First-principles data

When MgCdTi2O6 (R3, #146) is calculated with PBE0, the calculated band gap is 5.53 eV.